DFT results

Task: estimate the MACE-MPA-0 (machine-learned potential) result for B_Si in 3C-silicon carbide (1/27 substitution).
Answer: ΔE_sub 1.5 eV

Q: What does PET-OMAD-S (machine-learned potential) give for KInS₂ (space group I4̄2d) (remark: without LO-TO splitting)?
A: The highest optical phonon frequency at Γ is 336 1/cm.

Q: What does DFT (PBEsol) give for As_C in MoCSi (space group I4mm) (1/9 substitution)?
A: The density of states N(E) averaged over approximately EF ± 0.4 eV is 0.475 states/eV per atom.

Task: estimate the r2SCAN+D3(BJ) result for HfZrS3Se (space group P3m1).
Answer: lattice parameter a 3.673 Å and lattice parameter c 11.89 Å

Q: What does DFT (PBEsol) give for SrCu₂O₃ (space group Cmmm)?
A: The volume per atom is 13 Å^3/atom.

Task: estimate the PET-OMat-S (machine-learned potential) result for a (110) slab of ordered Ta₀.₅Nb₀.₅C (space group P4/mmm) (film thickness 11.1 Å).
Answer: surface energy 1.2 J/m2

Task: estimate the DFT (PBE) result for Fe₅Rh₄Co (space group P4/m).
Answer: max. atomic spin moment ms 3.144 μ_B

Q: What does r2SCAN+rVV10 give for a (100) slab of FeB-type hafnium monosilicide (film thickness 3.4 Å)?
A: The density of states N(E) averaged over approximately EF ± 0.2 eV is 0.811 states/eV per atom.

Task: estimate the DFT (PBEsol) result for neutral v_N (site 4 of 8) in ordered Ge₀.₅Si₂.₅N₄ (space group Pm) (28-atom supercell, elemental reference states) (remark: doubtful).
Answer: formation enthalpy 3.5 eV

Task: estimate the DFT (PBEsol) result for a (112̄0) slab of CV₂ (space group P3̄m1) (film thickness 4.3 Å).
Answer: surface energy 3.6 J/m2

Q: What does hybrid DFT (HSE06) give for Sb substituting for Se (site 3 of 5) in a sheet of Sn3SSe5 (1 in 15) (remark: doubtful)?
A: The ionization energy is 5.6 eV.

Q: What does Stillinger-Weber (force field) give for Cd₂HgZn₃Se₃Te₃ (space group P31m)?
A: The volume per atom is 28 Å^3/atom.